First-principles data

Formula  Case  Functional  Remark  Change in the electric potential rise from the lower to the upper vacuum region [V]  Mean electrostatic potential shift Δφ at the atoms of GaS minus that at the atoms of the polar layer [V]
heterostructure of monolayer GaS on polar monolayer CuGaP<sub>2</sub>Se<sub>6</sub>  supercell √3×√3 over 1×1, rotated 30°, polar layer adapted to fit, change from the polar dipole pointing away from GaS to pointing toward GaS  rev-vdW-DF2  not checked against measurements  0.565  0.253